Simulation summary

Crystal	Symmetry	Method	Result	measured
Al2GeO4(OH)2	C2/c	HSE06 hybrid DFT	theoretical E_g^dir 6.37 eV	-
Sr2In2O5	Pbcm	HSE06 hybrid DFT	theoretical E_g^dir 3.18 eV; theoretical band gap in the presence of spin-orbit coupling 3.18 eV; mass density 5.76 g/cm3; E_compound − E_competing phases 80 meV per atom	-
YWN3	C2/c	HSE06+D3	theoretical E_g^dir 3.70 eV; mass density 7.31 g/cm3; E_compound − E_competing phases 36 meV per atom	-
Cu3ScS3	R-3	HSE06 hybrid DFT	theoretical E_g^dir 2.20 eV	Cu3ScS3 (trigonal, P-3): band gap = 1.86 eV (thermal gap from conductivity)
Rb4HfO4	P-1	HSE06 hybrid DFT	theoretical E_g^dir 4.17 eV; theoretical band gap in the presence of spin-orbit coupling 4.09 eV	-
ScMoO2	C2/c	r2SCAN+U	theoretical E_g^dir 0.58 eV	-
ε-Ag2V4O11	-	HSE06 hybrid DFT	theoretical E_g^dir 2.50 eV; mass density 4.74 g/cm3; E_compound − E_competing phases 25 meV per atom	-
Hg2BeTe3	Cc	r2SCAN meta-GGA	theoretical E_g^dir 0.70 eV	-